Simulation summary

## In4GaAs5 [Imm2]
r²SCAN+SOC results
remark: doubtful: it includes the strain energy of another functional's geometry
ΔH<sub>f</sub>: -0.4 eV per atom